Crystal & Symmetry & System & Method & Remark & Surface energy [J/m2] \\
\hline
CdZnS2 & Pmn21 & (100) surface, 3.9 Å film & PBEsol & - & 0.35 \\
(10$\bar{1}$0)-oriented Mg$_3$Ir$_2$RhIn$_3$ surface & P$\bar{6}$2m, No. 189 & film 19.9 angstroms in thickness & LDA & doubtful: it includes the strain energy of another functional's geometry & 1.51 \\